DFT results

β-Ga2O3 in C2/m, tungsten substitutional on gallium, 6-coordinate Ga site, mean Ga–O bond length 2.00 Å, spin-only moments 0 μB (charge +3) and 1 μB (charge +2) by DD-r²SCAN (remark: the host also self-traps holes; such barriers missed their lab check, and real ones can be far lower) -> classical h⁺ capture barrier (CCD curve crossing, q_initial = +2) 0.41 eV, Eb (Marcus), hole capture, q = +2 0.34 eV
ZnO, antimony substitutional on zinc, defect charge +3, conc. 1E20 cm-3, w/o free-carrier scattering, directional avg. by r²SCAN + T-matrix and Boltzmann transport (remark: this method missed its lab check on dopants that give free carriers; the defect's scattering is probably a little low; the change in the bonds probably reaches beyond the atoms calculated) -> 200 K lattice thermal conductivity 31.1 W m-1 K-1, 400 K lattice thermal conductivity 18.3 W m-1 K-1, 600 K lattice thermal conductivity 12.9 W m-1 K-1
Mo(110) (clean surface), reaction InMe3 → InCH3* + CH3* + CH3* (in which further bonds part too; InMe3 = trimethylindium), slab cell with a surface area of 1.12 nm² by r²SCAN+rVV10 (remark: not checked against measurements; other bonds change too) -> reaction energy to the adsorbed products, relative to the separated reactants -4.39 eV
Y_Hf–V_O pair at the 180° domain wall lying in the (010) plane of the polar o-phase (Pca2₁) of HfO2, sign change of the tetragonal order parameter at a locally Pbca wall, polar sheets in register, charge +1 defect at (x, y, z) = (0, 0, 0) and (0.25, -0.25, -0.25) of the nonpolar parent cell, 3-fold O site, one such defect every 53 Å² of wall by PBEsol on r²SCAN+rVV10 geometries (remark: not checked against measurements; the defect partly reverses its neighbours; the defect changes its form as the wall passes; a layer can be half reversed, so the wall's places are only nominal; uncorrected for its images' field, which can attract the wall) -> binding energy between defect and domain wall, Eb > 0 for attraction -0.053 eV
amorphous 4:2:3 indium-gallium-zinc oxide, Zn atom (bonded to 4 O; 3.21 Å from the defect) at an O vacancy holding two H (charge 0; as two H on metals; the missing O was bonded to 4 In; nearest metals In at 2.1 Å, In at 2.2 Å, In at 2.6 Å, In at 2.6 Å and In at 3.3 Å) by r²SCAN (remark: such values missed their lab check; a learned potential made the glass) -> C_Q (e²qQ/h) of ⁶⁷Zn -22.9 MHz, EFG asymmetry parameter η 0.73
step in which adsorbed CHC(O)CH2O and adsorbed O react to give adsorbed CHC(O)CHO and adsorbed OH on Cu(111) by harmonic transition-state theory on optB88-vdW//rev-vdW-DF2 (remark: the same calculation in rev-vdW-DF2 missed its lab check on barriers) -> log10 of the forward rate constant in site⁻¹ s⁻¹ at 200 °C and unit coverages 1.9, log10 of the forward rate constant in site⁻¹ s⁻¹ at 300 °C and unit coverages 3.9, log10 of the forward rate constant in site⁻¹ s⁻¹ at 400 °C and unit coverages 5.3, log10(k_rev/s⁻¹) at 300 °C, per site at unit coverages -1.0
RuAl(110) (clean surface), C atom (in C4F3; bonded to 2 F and C) of reacted hexafluorobutadiene (split into 3 × F (on Al and Ru) and C4F3 (on Al and Ru)), adsorption density 1.00 nm⁻² by PBEsol ΔSCF on r²SCAN+rVV10 geometries (remark: not checked against measurements; other products may be lower) -> C 1s binding energy shift with respect to C bound to 2 F and another C in gaseous C4F6 (adsorbate-free surface's work function added) -3.12 eV
cubic NiAl in Pm-3m, under (110)[1-11] shear, all other stress components relaxed by r²SCAN (remark: not checked against measurements) -> critical engineering shear strain at the stress peak 33.9 %
amorphous Ta2O5 substrate (OH density 4.7/nm²) after the Ru(tmm)(CO)3 precursor chemisorbs on O-H* without ligand loss to give O-Ru(CO)3(tmm·H)*, reaction Ru(CO)3(tmm·H)* + H2 → Ru(CO)2(tmm·H)(H2)* + CO, slab cell with a surface area of 1.27 nm² by ωB97M-V//r²SCAN+rVV10 (remark: not checked against measurements; one patch of a glass that a learned potential made; the slab has a lower form) -> reaction energy to the adsorbed products, relative to the separated reactants 0.59 eV, reaction energy between isolated reactants and isolated products 0.86 eV, desorption energy of the gaseous by-product 0.27 eV
an O vacancy in amorphous InGaZnO4 (cooled at 3 K/ps), 168-atom sample no. 3 by HSE06 (relaxed in HSE06) (remark: a learned potential made the glass; not checked against measurements) -> long-range migration enthalpy Em from the ground-state site, q = +2 1.39 eV
hydroxylated monoclinic HfO2(-111), with 2.3 terminal OH and 2.3 bridging OH per nm², gain peak (mostly the C-O stretch of CO bonded to Mo; the higher in wavenumber of 2 such) in the infrared difference spectrum (after less before, reacting groups only, field normal to the surface, 20 cm-1 line width) of the step Mo(CO)6 → Mo(CO)5* + CO, 1.3 nm² cell by r²SCAN+rVV10 (remark: such values missed their lab check in r2SCAN+rVV10; the product may have lower forms) -> band position (harmonic approximation) 2131 cm^-1
La–Al co-doped polar o-phase HfO2 (Pca2_1) with La on 3.12% and Al on 3.12% of cation sites, compensated by vacancies on 1.56% of O sites, zero stress, one Hf30LaAlO63 special quasirandom structure (SQS) by LDA -> mean static dielectric constant at fixed strain 21.5, κ along the long axis a (static, fixed strain) 19.7, static dielectric constant along b at fixed strain 22.6, static dielectric constant parallel to the polarization axis c at constant strain 22.1
bare Cu(111) versus methylated amorphous SiO2 (a model of SiOCH), with 2.8 Si-CH3 and 1.4 OH per nm², initial uptake of HfCl4 after the inhibitor acetic acid (100 Pa; a full layer wherever it stays), precursor gas at 10 Pa by transition-state theory on rev-vdW-DF2//r²SCAN+rVV10 (no better than guessing on published processes) (remark: this method missed its lab check on sticking probabilities; first steps on ideal surfaces, not a film's selectivity; one patch of a glass that a learned potential made; the limits are for a further step that takes 1 s or no time; the slab may have a lower form; this approach missed its lab check on selectivity; uptake on Cu(111) is rough) -> lower estimate of log10 of the relative uptake rate, Cu(111) vs. SiOCH, at T = 350 °C -4.3, upper limit of log10 of the uptake rate on Cu(111) over that on SiOCH at 350 °C 6.7
isolated neutral Be–La atom pair, unrestricted formalism, lowest electronic state obtained by scalar-relativistic r²SCAN -> ⟨S**2⟩ at r = 0.4 Å 0.76, ⟨S**2⟩ at r = 0.45 Å 0.83, ⟨S**2⟩ at r = 0.5 Å 1.29, ⟨S**2⟩ at r = 0.6 Å 0.78, ⟨S**2⟩ at r = 0.7 Å 0.76, ⟨S**2⟩ at r = 0.8 Å 0.76
beta-Si3N4 in P63/m, complex formed by a phosphorus substitutional on silicon and a phosphorus substitutional on silicon, charge -2, C1 symmetry, local vibrational mode: the 2nd highest of 4 found about its light atoms, mostly of atoms other than the defect's P, in a phonon gap by r²SCAN (remark: further local modes may be missing) -> proportion of the vibrational mode's kinetic energy carried by an N neighbour 1.70 Å away from the P of the defect (greater share of 2 such neighbours) 0.19, mode kinetic energy fraction on N at 1.69 Å from the defect's P 0.15, fractional contribution to the mode's kinetic energy from the smaller contributor of 2 nitrogen atoms 1.70 Å from the defect's phosphorus 0.10, fraction of the mode's kinetic energy localized on the defect's P atom 0.02
Ge, hydrogen interstitial, charge state -1, free-carrier scattering neglected, defect concentration 1 × 10²⁰ cm⁻³, T = 300 K, RTA by HSE06 (partly with r²SCAN force constants) + T-matrix and Boltzmann transport (remark: the same calculation in r2SCAN missed its lab check on dopants that give free carriers; from a small supercell, whose images affect the defect strongly) -> frequency up to which the spectral thermal conductivity integrates to 50% of κ_lat 1.1 THz, phonon MFP Λ at κ_cum/κL = 50% 800 nm
amorphous sp²-bonded BN, reaction B-N + NH3 → B-NH2 + H-N of one molecule with one B-N bond, at one 1.48 Å bond picked for a low transition state, with the attacked B bonded to 3 N, and the leaving N to 3 B at angles of 102° and 143° to the bond by r²SCAN on r²SCAN+rVV10 geometries (remark: not checked against measurements; the glass is a bond-switching model) -> pre-reactive complex energy relative to the separated reactants (free molecule and empty glass) -1.06 eV
HCl adsorbed on hydroxylated monoclinic ZrO2(001), with 7.5 bridging OH per nm², coverage 0.93 per nm², intact by RPBE-D3//r²SCAN+rVV10 (remark: not checked against measurements; at best metastable, as a reacted form is lower in r2SCAN+rVV10) -> binding energy to the surface (negative if bound) -0.30 eV
H-covered Si(001)-2×1, reaction GeCl2(g) + H* → GeHCl2* (insertion in a surface bond) at a surface Ge atom next to Ge, 2.36 nm² cell by rev-vdW-DF2//r²SCAN+rVV10 (remark: not checked against measurements) -> reaction barrier with respect to the adsorbed initial state 1.15 eV, barrier height measured from the separated reactants 0.53 eV, reverse activation energy 1.41 eV, overall Ea (max. rise from any state to a later state) 1.15 eV
tin-doped HfO2, antipolar orthorhombic phase (Pbca), dopant concentration 12.5% of cation sites, zero stress, one Hf28Sn4O64 special quasirandom structure (SQS) by PBEsol (remark: not checked against measurements) -> computed energy band gap (counting any defect levels) 3.77 eV
an extra Cu atom in amorphous Ta50Si20N30, relaxed from the largest voids, mean over sites by r²SCAN (remark: this method missed its lab check; a learned potential made the glass; single hops understate the barrier to diffusion) -> smallest single-jump activation barrier 0.92 eV, E_sol at the saddle point of the easiest hop, referenced to bulk Cu 1.38 eV
Co2(CO)8 on α-cristobalite SiO2(101) with 4.9 single silanols per nm², non-dissociative adsorption, θ = 0.61 nm⁻² by HSE06-D3//r²SCAN+rVV10 (remark: the same calculation in r2SCAN+rVV10 missed its lab check) -> binding energy to the surface (negative if bound) -0.70 eV
a-GaZnO (Ga:Zn = 1:1), Ga atom (neighbours O at 1.82, 1.84, 1.84 and 1.88 Å; nearest metal Zn at 3.01 Å; 4.8 Å from the defect) at an O vacancy (charge +1; the missing O was bonded to 2 Ga and 1 Zn; nearest metals Ga at 1.8 Å, Zn at 2.2 Å, Ga at 2.9 Å, Zn at 2.9 Å and Ga at 3.2 Å) by r²SCAN (remark: not checked against measurements; a learned potential made the glass; this method's Ga and In couplings were 30 to 70% too small in two measured radicals; the isotropic part lacks core polarization; this form is never the stable one in HSE06) -> Fermi contact term of the ⁶⁹Ga nucleus 49.4 MHz, smallest-magnitude principal value of the ⁶⁹Ga hyperfine tensor 46.4 MHz, ⁶⁹Ga HFC tensor principal value of intermediate magnitude 47.1 MHz, largest-magnitude ⁶⁹Ga A-tensor principal component 54.7 MHz
gas-phase reaction LaCl2(NMe2) → LaCl2 + NMe2 by r²SCAN-D4//PBE0-D3(BJ) (remark: not checked against measurements) -> bond dissociation enthalpy (BDE) at 298 K 346.0 kJ mol⁻¹